DFT results

We ran SevenNet-0 (machine-learned potential) on BiSb$_3$SeTe$_5$ [Imm2, no. 44] (remark: doubtful: the cell and its end members may not have kept one structure) and found that its formation energy referenced to the Imm2 phases of Sb$_4$SeTe$_5$ and Bi$_4$SeTe$_5$ is -1.445 meV per atom.